With hybrid DFT (HSE06), we obtain for Al on Si's site next to Mg on Si's site in α-quartz SiO2 [P3221] (remark: the host may rearrange around Al_Si–Mg_Si(0)) an acceptor ionization energy (-/0) of 2.37 eV and a (-/0) acceptor level below the conduction band of 5.41 eV.
Calculations on a missing tellurium atom in trigonal ordered MgTe₀.₅Se₀.₅ [No. 156] with hybrid DFT (HSE06) (remark: further charges may be stable) yield a (0/2+) transition level above the valence band of 1.33 eV and a (0/2+) transition level below the conduction band of 1.33 eV.